According to HSE, GeNi3O8 in R-3m, rhombohedral has a calculated band gap of 2.68 eV. According to HSE, orthorhombic silicon diarsenide has a calculated band gap of 1.50 eV. At the HSE level, AcKTe2 in P63/mmc, hexagonal shows a calculated band gap of 2.44 eV. According to HSE, Rb5Li8Mg6H8F17 in Amm2 has a calculated band gap of 3.79 eV.